At the DFT (r2SCAN) level, an O atom (bonded to 2 In and 1 Ga; 3.18 Å from the defect) at an O vacancy holding two H (charge 0; as two H on metals; the missing O was bonded to 3 Zn; nearest metals Zn at 1.6 Å, Zn at 2.1 Å, Zn at 2.3 Å, Zn at 3.1 Å and In at 3.7 Å) in melt-quenched amorphous InGaZnO4 (quench rate 270 K/ps) (remark: such values missed their lab check; a learned potential made the glass) shows an electric quadrupole coupling constant C_Q of the O-17 nucleus of 4.36 MHz and an electric-field-gradient (EFG) asymmetry η of 0.55.